Simulation summary

| crystal | case | method | remark | Si 2p3/2 BE (vs. E_vac of the adsorbate-free surface, one-point calibration to experiment) [eV] | silicon 2p3/2 core-electron binding energy shift (ΔCEBE) from the same level in the substrate [eV] |
|---|---|---|---|---|---|
| adsorbate-free β-Si3N4(0001) | surface Si atom (bonded to 3 N, and to Cl of the adsorbate; 0.3 Å below the adsorbate-free surface's top heavy atom; one of 3 alike) beside reacted Si2Cl6 (split into Cl4Si2 (on N and Si) and 2 × Cl (on Si)), adsorbed at a surface density of 0.67 × 10¹⁴ per cm² | PBEsol ΔSCF on r²SCAN+rVV10 geometries | its lab check passed, but had no case like this; the surface is metastable, as it has a lower form; other products may be lower | 106.93 | 0.20 |